First-principles data

compound, space group, theory, net spin moment [Bohr magnetons per atom]
potassium sodium aluminum selenide KNaAl2Se4, "C2, No. 5", r2SCAN+rVV10, 0.00
Sc-Sn compound ScSn3, "Pm-3m, No. 221", r²SCAN, 0.00
Rb2HfPdAs2, P-4m2, r2SCAN+rVV10, 0.00
calcium hafnium manganese hydride CaHfMnH6, "F-43m, No. 216", r²SCAN, 0.09